{"formula": "slab model of the orthorhombic Pca21 ZrO2 (101) surface (free-standing, 8 cation layers)", "case": "polar axis along c, 1 H2O adsorbed on each surface and 1 H⁺ transferred from the positive to the negative surface per 37 Å² cell", "xc": "r2SCAN+rVV10", "remark": "not checked against measurements; the bare film is only metastable", "energy change from the bare film (per cell, taking up H2O, negative if favorable) [eV]": -5.211}
{"formula": "slab model of the orthorhombic Pca21 HfO2 (001) surface (free-standing, 3 cation layers)", "case": "polar axis along c, 2 H2O adsorbed on each surface and 1 H⁺ transferred from the positive to the negative surface per 26 Å² cell", "xc": "one-shot HSE06 on r2SCAN+rVV10 orbitals and geometries", "remark": "not checked against measurements; the bare film is only metastable", "energy change from the bare film (per cell, taking up H2O, negative if favorable) [eV]": -7.758}
{"formula": "a free-standing (011) film of 8 cation layers cut from polar orthorhombic (Pca21) Hf0.5Zr0.5O2", "case": "polar axis c, Hf and Zr in alternate planes, with 1 × (O replaced by 2 F) on each face per 37 Å² cell, faces named by its polarization as cut", "xc": "LDA on r2SCAN+rVV10 geometries", "remark": "not checked against measurements; the film left that phase as it relaxed, and what it became depends on the search; the bare film is only metastable", "energy change from the bare film (per O replaced by 2 F, taking up HF and giving off H2O, negative if favorable) [eV]": -3.091}